Simulation summary

Q: What does PBEsol give for Si: the Si(001) surface with 1 As, 2 B and 2 H added, structure 65bef8?
A: The ΔE vs. initial structure is -0.84 eV.